Simulation summary

PBE0-D3(BJ)//ωB97X-D3(BJ) run on gas-phase dissociation CF3CF2CHF2 → n-C3F7 + H, parent molecule: 1,1,1,2,2,3,3-heptafluoropropane (remark: not checked against measurements) finished: D_0 = 4.13 eV